Computed values

| Compound | System | Theory | Remark | Ligand uptake energy (negative = exothermic) [eV] |
|---|---|---|---|---|
| PbF<sub>2</sub>(111) in the β phase | reaction Pb* + F* + HNMe2(g) → Pb(NMe2)* + HF(g) at a top Pb atom (originally bonded to 7 F), 1.35 nm² cell | HSE06-D3(BJ)//r2SCAN+rVV10 | not checked against measurements; may include a rearrangement of the surface | 1.51 |